Calculated properties

crystal, system, functional, remark, energy relative to the polar Pca21 phase [meV per formula unit]
"non-polar orthorhombic (Pbcn) HfO2 with Si on 12.5% of the cation sites, with the dopants filling adjacent cation planes in turn, normal to the polar phase's a axis", "supercell of Hf28Si4O64, σij = 0 for all components", PBEsol, not checked against measurements, 23.8
"monoclinic (P21/c) HfO2 with Al on 6.25% of the cation sites, Si on 3.12% of the cation sites and compensating vacancies on 1.56% of the O sites", "stress-free, one quasi-random Hf29Al2SiO63 cell", HSE06 on r2SCAN+rVV10 geometries, not checked against measurements, -61.0
"non-polar orthorhombic (Pbcn) HfO2 with Ce on 12.5% of the cation sites, with the dopants filling adjacent cation planes in turn, normal to the polar phase's b axis", "supercell of Hf28Ce4O64, σij = 0 for all components", r2SCAN, not checked against measurements, 16.1
P21/c-phase HfO2 with 3.12% of the cation sites taken by Sc and 1.56% of the anion sites taken by F, "zero pressure, one Hf31ScO63F SQS", r2SCAN+rVV10, not checked against measurements, -43.3
cation–anion co-doped tetragonal Hf0.5Zr0.5O2 (P42/nmc) with La on 12.5% of cation sites and F on 6.25% of anion sites, "zero pressure, one Hf14Zr14La4O60F4 SQS", r2SCAN+rVV10, "this method missed its lab check; the tetragonal cell is distorted, and is tetragonal only on average", 13.1
"Lu+Nb co-substituted HfO2 with the tetragonal P42/nmc structure (cation-site fractions: 6.25% Lu, 6.25% Nb)", "zero pressure, one Hf28Lu2Nb2O64 SQS", r2SCAN, the same calculation in r2SCAN+rVV10 missed its lab check, 57.9
"Sc+Ta co-substituted Hf0.5Zr0.5O2 with the tetragonal P42/nmc structure (cation-site fractions: 3.12% Sc, 3.12% Ta)", "zero pressure, one Hf15Zr15ScTaO64 SQS", r2SCAN+rVV10, this method missed its lab check, 54.2
antipolar orthorhombic (Pbca) HfO2 with Sm on 12.5% of the cation sites and compensating vacancies on 3.12% of the O sites, "stress-free, one quasi-random Hf28Sm4O62 cell", LDA, not checked against measurements, -2.7
"La-doped t-ZrO2 (P42/nmc) with 6.25% cation substitution, 1.56% charge-compensating and 1.56% uncompensated O vacancies per O site", "zero pressure, one Zr30La2O62 SQS", r2SCAN+rVV10, this method missed its lab check, -6.5
antipolar orthorhombic (Pbca) Hf0.5Zr0.5O2 with Sn on 18.8% of the cation sites, "stress-free, one quasi-random Hf13Zr13Sn6O64 cell", PBEsol, not checked against measurements, -8.2
"Al,Sc-codoped t-HfO2 (P42/nmc) with 3.12% Al and 3.12% Sc on the cation sublattice and 1.56% of O sites vacant for charge compensation", "zero pressure, one Hf30AlScO63 SQS", LDA, "the same calculation in r2SCAN+rVV10 missed its lab check; the tetragonal cell is distorted, and is tetragonal only on average", 22.6
"La,Ge-codoped t-Hf0.5Zr0.5O2 (P42/nmc) with 6.25% La and 3.12% Ge on the cation sublattice and 1.56% of O sites vacant for charge compensation", "zero pressure, one Zr15Hf14La2GeO63 SQS", LDA, the same calculation in r2SCAN+rVV10 missed its lab check, -30.1
non-polar orthorhombic (Pbcn) HfO2 with V on 12.5% of the cation sites and compensating vacancies on 3.12% of the cation sites, "stress-free, one quasi-random Hf27V4O64 cell", r2SCAN, not checked against measurements, -18.0
monoclinic (P21/c) Hf0.5Zr0.5O2 with Be on 3.12% of the cation sites and compensating vacancies on 1.56% of the O sites, "stress-free, one quasi-random Zr16Hf15BeO63 cell", LDA, not checked against measurements, -44.8
monoclinic P21/c HfO2 with 18.8% cation-site Sb doping and 4.69% of O sites vacant for charge compensation, "zero pressure, one Hf26Sb6O61 SQS", r2SCAN+rVV10, not checked against measurements, 0.0
antipolar Pbca-Hf0.5Zr0.5O2 with 18.8% of the host cations replaced by gadolinium and 4.69% of the oxygen sites left vacant to compensate, "zero pressure, one Hf13Zr13Gd6O61 SQS", HSE06 on r2SCAN+rVV10 geometries, not checked against measurements; the polar phase is strongly distorted; a more distorted form of the stress-free polar phase is lower; the antipolar phase is strongly distorted; a more distorted form of the stress-free antipolar phase is lower, -27.5
"tetragonal (P42/nmc) HfO2 with Al on 6.25% of the cation sites and compensating vacancies on 1.56% of the O sites, with the dopants filling adjacent cation planes in turn, normal to the polar phase's c axis", "stress-free, Hf30Al2O63 cell", PBEsol, "the same calculation in r2SCAN+rVV10 missed its lab check; the tetragonal cell is distorted, and is tetragonal only on average", 18.8
"Sc-Ta co-doped m-Hf0.5Zr0.5O2 (P21/c), 6.25 cat% Sc and 6.25 cat% Ta", "zero pressure, one Hf14Zr14Sc2Ta2O64 SQS", HSE06 on r2SCAN+rVV10 geometries, not checked against measurements, -66.1
P21/c-phase Hf0.5Zr0.5O2 with 6.25% of the cation sites taken by Gd and 3.12% of the anion sites taken by F, "zero pressure, one Hf15Zr15Gd2O62F2 SQS", LDA, not checked against measurements, -33.7
antipolar Pbca-ZrO2 with 9.38% of the host cations replaced by cobalt and 4.69% of the oxygen sites left vacant to compensate, "zero pressure, one Zr29Co3O61 SQS", r2SCAN+rVV10, not checked against measurements, -17.5
Hf0.5Zr0.5O2 in the tetragonal P42/nmc phase with 9.38% titanium substitution on the cation sublattice, "zero pressure, one Zr15Hf14Ti3O64 SQS", LDA, the same calculation in r2SCAN+rVV10 missed its lab check, 26.2
tetragonal (P42/nmc) Hf0.5Zr0.5O2 with N on 6.25% of the anion sites and compensating vacancies on 3.12% of the O sites, "stress-free, one quasi-random Hf16Zr16O58N4 cell", PBEsol, the same calculation in r2SCAN+rVV10 missed its lab check, 7.7
antipolar orthorhombic (Pbca) HfO2 with Al on 12.5% of the cation sites and Ta on 12.5% of the cation sites, "stress-free, one quasi-random Hf24Al4Ta4O64 cell", PBEsol, not checked against measurements, 14.3
monoclinic P21/c Hf0.5Zr0.5O2 with 12.5% cation-site Er doping and 3.12% of O sites vacant for charge compensation, "zero pressure, one Hf14Zr14Er4O62 SQS", r2SCAN, not checked against measurements, -30.3
"Pbcn-phase HfO2 with In substituting 6.25% of the cations, compensated by O vacancies at 1.56% of O sites", "zero pressure, one Hf30In2O63 SQS", PBEsol, not checked against measurements, 71.4
P42/nmc-phase Hf0.5Zr0.5O2 with 3.12% Si cation substitution and uncompensated vacancies on 1.56% of the O sites, "zero pressure, one Zr16Hf15SiO63 SQS", LDA, the same calculation in r2SCAN+rVV10 missed its lab check, 0.7
monoclinic P21/c Hf0.5Zr0.5O2 with 3.12% cation-site Pb doping and 1.56% of O sites vacant for charge compensation, "zero pressure, one Zr16Hf15PbO63 SQS", r2SCAN+rVV10, not checked against measurements, -24.0
antipolar Pbca-HfO2 with 6.25% of the host cations replaced by lutetium and 1.56% of the oxygen sites left vacant to compensate, "zero pressure, one Hf30Lu2O63 SQS", LDA, not checked against measurements, -14.3
orthorhombic Pbca (antipolar) HfO2 doped with Al at a 6.25% cation-site fraction and O-deficient through 1.56% compensating and 1.56% uncompensated O-site vacancies, "zero pressure, one Hf30Al2O62 SQS", r2SCAN, not checked against measurements, 16.7
antipolar Pbca-HfO2 with 12.5% of the host cations replaced by boron and 3.12% of the oxygen sites left vacant to compensate, "zero pressure, one Hf28B4O62 SQS", r2SCAN+rVV10, not checked against measurements, -13.1
P21/c monoclinic Hf0.5Zr0.5O2 with 6.25% Al and 3.12% Ge cation-site substitution and 1.56% compensating O-site vacancies, "zero pressure, one Zr15Hf14Al2GeO63 SQS", HSE06 on r2SCAN+rVV10 geometries, not checked against measurements, -50.9
"ZrO2 in the tetragonal P42/nmc structure with In replacing 12.5% of the cations, charge-balanced by vacancies on 3.12% of the O sites", "zero pressure, one Zr28In4O62 SQS", r2SCAN+rVV10, this method missed its lab check, -10.3